formula  symmetry  method  ρ [g/cc]  decomposition energy ΔEd (compound minus competing phases) [meV/atom]  cohesive energy Ec [eV/atom]
OsIF5  C2/m, No. 12  r2SCAN  5.08  53  3.58